Simulation summary

formula & symmetry & system & method & remark & result \\
\hline
Al2 Lu1 & Fd$\bar{3}$m & Al–Lu vacancy pair & GGA-PBEsol & the same calculation in r2SCAN missed its lab check on diffusion in compounds & diffusion energy barrier 0.70 eV; Q (formation plus migration), stoichiometric crystal at 300 °C 4.10 eV \\
Al$_{3}$Lu(100) surface Lu vacancy (L12, Al/Lu-terminated) & - & unreconstructed surface, lowest-energy termination & GGA-PBEsol & the same calculation in r2SCAN missed its lab check on pure metals' adatoms & migration energy E$_{m}$ 2.29 eV; E$_{a}$ of diffusion, formation energy included, stoichiometric crystal at 300 °C 2.87 eV \\
Pd1 Si1 & Pnma & Pd_Si-V_Si pair & RPBE & the same calculation in r2SCAN missed its lab check on diffusion in compounds; a lower path may exist & E$_{m}$ (∥ a) 1.02 eV; activation energy for diffusion along a (formation + migration), stoichiometric crystal at 300 °C 3.52 eV; migration energy along a, referenced to the lowest-energy metastable state on the migration path 0.95 eV; c-axis migration barrier 0.98 eV; E$_{a}$ of diffusion along [001], formation energy included, stoichiometric material at 300 °C 3.47 eV; migration barrier along the c axis relative to the lowest metastable state on the path 0.90 eV \\
Pd adatom on Pd$_{2}$Si(10$\bar{1}$1) (Fe$_{2}$P prototype, Pd-terminated) & - & unreconstructed surface, lowest-energy termination & GGA-PBEsol & the same calculation in r2SCAN missed its lab check on pure metals' adatoms; the crystal distorts easily, so it may depend on the cell; the path runs obliquely to this direction & activation energy for migration along [010] 1.14 eV; diffusion barrier E$_{m}$ perpendicular to [010] 1.14 eV \\